DFT results

DFT (r2SCAN) gives a Ga atom (with a share of the trapped electrons; neighbours O at 1.92, 1.93 and 2.00 Å; H at 1.96 Å; nearest metal Ga at 2.49 Å; 1.47 Å from the defect) at an O vacancy holding one H (charge -1; as H on metal; the missing O was bonded to 2 Ga and 1 Zn; nearest metals Ga at 1.5 Å, Ga at 1.5 Å, Zn at 2.0 Å, Zn at 3.8 Å and In at 3.8 Å) in amorphous form of InGaZnO4 (remark: such values missed their lab check; a learned potential made the glass; metals trap two of the electrons, and in HSE06 such forms are almost never as stable as charge +1) a ⁷¹Ga QCC (C_Q) of -16.2 MHz and an electric field gradient asymmetry parameter of 0.42.
HSE06 ΔSCF on r²SCAN+rVV10 geometries gives a C atom (in C4H11N; bonded to 3 H and C; one of 3 alike) of reacted tBuNH2 (bonded to the surface, from which Cl came loose) on Si(100)-(2×1) with two Cl atoms per dimer, one at each end (adsorbate coverage of 0.85 per nm²) (remark: not checked against measurements; other products may be lower) a core-level C 1s binding-energy shift (relative to C bonded to 3 H and C in gaseous tBuNH2) of 0.00 eV.
rev-vdW-DF2 gives the reaction AlH(CH3)2* → AlH(CH3)* + CH3* on Al-terminated θ-CuAl2(001) precovered with 3.8 (Cp) per nm² (1.83 nm² of surface per periodic cell) (remark: this method puts whole depositions too far uphill; the surface itself rearranges; an adsorbed state may be short-lived; the search may have missed a lower arrangement of the layer) a reaction energy with each species adsorbed separately of 0.90 eV.
r²SCAN+rVV10 gives lanthanum-doped HfO2 in the polar Pca2_1 phase, La on 12.5% of cation sites with compensating V_O on 3.12% of O sites ((111) film, εxx = εyy = 0%, single SQS cell (Hf28La4O62), lowest unconstrained switching pathway found, 32 f.u. switched) a V/N_cation at the transition state of 34.93 Å³ and a theoretical energy band gap (at the transition state) of 4.2 eV.